First-principles data

Formula; Symmetry; Case; Theory; Result
PrHfCo5; P63/mmc; -; GGA-PBE; "lattice constant a 4.889 Å; lattice constant c 20.09 Å"
tetragonal Pt5InP; P4/mmm; -; MACE-MPA-0 (machine-learned potential); volume 16 Å³ per atom
orthorhombic TiVO4; Cmmm; (100) plane strained biaxially by -1.6%; MACE-MPA-0 (machine-learned potential); volume 10 Å³ per atom
monoclinic Sn2TiS6; C2/m; -; rev-vdW-DF2; volume 22 Å³ per atom